{"formula": "Cs2NaCdBiTe", "sg": "Pmc21", "xc": "HSE06 with spin-orbit coupling", "direct–fundamental bandgap difference ΔEg in HSE06 with SOC [eV]": 0.01}
{"formula": "S19Se4Sn9W4", "sg": "P3, No. 143", "xc": "HSE06 with spin-orbit coupling", "direct–fundamental bandgap difference ΔEg in HSE06 with SOC [eV]": 0.46}
{"formula": "PbAl9P9Te2S36", "sg": "P1", "xc": "HSE06 with spin-orbit coupling", "direct–fundamental bandgap difference ΔEg in HSE06 with SOC [eV]": 0.20}
{"formula": "BiO2Tl", "sg": "Pm, No. 6", "xc": "HSE06 with spin-orbit coupling", "direct–fundamental bandgap difference ΔEg in HSE06 with SOC [eV]": 0.02}
{"formula": "BiSbC3H6Te2Cl2", "sg": "Pm, No. 6", "xc": "HSE06 with spin-orbit coupling", "direct–fundamental bandgap difference ΔEg in HSE06 with SOC [eV]": 0.00}
{"formula": "PbBi(OH)Te2·2H2O", "sg": "Cm, No. 8", "xc": "HSE06 with spin-orbit coupling", "direct–fundamental bandgap difference ΔEg in HSE06 with SOC [eV]": 0.12, "valence-band-edge valley splitting calculated with HSE06 [meV]": 0.000, "HSE06 Rashba fraction of the CBM spin texture [%]": 98}
{"formula": "Ba3BiC4F3O12Rb4Se", "sg": "Pmm2, No. 25", "xc": "HSE06 with spin-orbit coupling", "direct–fundamental bandgap difference ΔEg in HSE06 with SOC [eV]": 0.01}
{"formula": "Bi2ILaTe4", "sg": "P3m1, No. 156", "xc": "HSE06 with spin-orbit coupling", "direct–fundamental bandgap difference ΔEg in HSE06 with SOC [eV]": 0.03, "valence-band-edge valley splitting calculated with HSE06 [meV]": 0.000}
{"formula": "B3BiN3Sb", "sg": "P3, No. 143", "xc": "HSE06 with spin-orbit coupling", "direct–fundamental bandgap difference ΔEg in HSE06 with SOC [eV]": 0.00, "valence-band-edge valley splitting calculated with HSE06 [meV]": 0.000, "HSE06 Rashba fraction of the CBM spin texture [%]": 100}
{"formula": "Hg3N2O4", "sg": "P3m1, No. 156", "xc": "HSE06 with spin-orbit coupling", "direct–fundamental bandgap difference ΔEg in HSE06 with SOC [eV]": 0.47, "valence-band-edge valley splitting calculated with HSE06 [meV]": 7, "HSE06 Rashba fraction of the CBM spin texture [%]": 100}
{"formula": "AlHgSbTe", "sg": "Pmm2, No. 25", "xc": "HSE06 with spin-orbit coupling", "direct–fundamental bandgap difference ΔEg in HSE06 with SOC [eV]": 0.00}
{"formula": "N4O3Sr3W2", "sg": "Fmm2, No. 42", "xc": "HSE06 with spin-orbit coupling", "direct–fundamental bandgap difference ΔEg in HSE06 with SOC [eV]": 1.12}
{"formula": "BiO3Sc", "sg": "R3c, No. 161", "xc": "HSE06 with spin-orbit coupling", "direct–fundamental bandgap difference ΔEg in HSE06 with SOC [eV]": 0.07, "valence-band-edge valley splitting calculated with HSE06 [meV]": 11, "HSE06 Rashba fraction of the CBM spin texture [%]": 71}
{"formula": "Ca2Hf4O13Sr3", "sg": "Cmc2_1, No. 36", "xc": "HSE06 with spin-orbit coupling", "direct–fundamental bandgap difference ΔEg in HSE06 with SOC [eV]": 0.00}